First-principles data

Ge2SeTe, two-dimensional crystal, in-plane ε_xx = ε_yy = +2% by DFT (r2SCAN) => CBM effective mass 0.21 mₑ
SnSi7Ge8 (Cm), (100) in-plane biaxial strain of +1.2% by GFN1-xTB (tight binding) (remark: doubtful) => CBM effective mass 0.35 mₑ
Zn6S2Se3Te (Cm), -2.4% uniaxial strain along [010] by PBE+D3(BJ) => CBM effective mass 0.12 mₑ
rutile MnF2 (P42/mnm) by DFT-PBE => CBM effective mass 0.52 mₑ
WMo3S6Se2 (Pm), uniaxially strained by +0.5% along [010] by GLLB-SC (remark: doubtful) => CBM effective mass 0.69 mₑ
tin hafnium oxide SnHfO3 (R-3) by r2SCAN+rVV10 => CBM effective mass 0.98 mₑ
Sr2HfTiO6 (P4/mbm) by DFT-PBE (remark: doubtful) => CBM effective mass 0.66 mₑ
Sb3AsSe3 (R3m), uniaxially strained by +1.2% along [1-100] by DFT (LDA) (remark: doubtful) => CBM effective mass 0.95 mₑ
Mg5HgSe2Te4 (P3m1) by MS2 => CBM effective mass 0.14 mₑ
ZnPbO2 (P4mm), -2% uniaxial strain along [100] by rev-vdW-DF2 => CBM effective mass 0.65 mₑ
W2S3Te (Imm2), (010) in-plane biaxial strain of -1.2% by PBE+D3(BJ) (remark: doubtful) => CBM effective mass 0.57 mₑ
Ge2SbInS5 (P3m1) by DFT (LDA) => CBM effective mass 0.43 mₑ
yttrium gallium aluminum nitride YGa2AlN4 (R3m) by r2SCAN+SOC => CBM effective mass 0.39 mₑ
Mo2SSe3, two-dimensional crystal, in-plane ε_xx = ε_yy = -0.8% by GFN1-xTB (tight binding) => CBM effective mass 0.60 mₑ
SnSi5Ge6 (Cm), uniaxially strained by +0.5% along [010] by rev-vdW-DF2 => CBM effective mass 0.28 mₑ
CsRbAgAsCl6 (F-43m) by TPSS => CBM effective mass 0.35 mₑ